Within r2SCAN+rVV10, CdMoSeO6 in P21212 is found to have a net magnetic moment μ of 0.00 μ_B/atom.
YTc3Si2 in Cmcm (spin-orbit: if heavy) was studied in anisotropic Eliashberg theory in r2SCAN, where its Tc (anisotropic Eliashberg, r2SCAN, any SOC correction included) equals 3.1 K.
ordered Cd0.5Zn0.5Sb0.5As0.5 in Pca21 was studied in AMSET without the carriers' screening of phonons (r2SCAN's bands fitted to HSE06's, with spin-orbit coupling), where its AMSET-calculated hole mobility μh at 600 K equals 129 cm²/(V s), its peak thermoelectric power factor (PF) for holes calculated with AMSET at 600 K equals 24.9 μW/(cm K²), its Seebeck coefficient calculated with AMSET at 600 K and a hole concentration of 10¹⁹ cm⁻³ equals 271 uV/K, its figure of merit zT at 600 K and optimal hole doping, using an assumed value of κl equals 0.66, its μh (AMSET, 600 K, second-best axis) equals 142 cm²/(V s) and its intrinsic hole–polar-phonon scattering rate at 600 K equals 41.2 per ps.
Within r2SCAN, Ba3CeRuO6 in R-3c is found to have a bulk modulus of 107 GPa.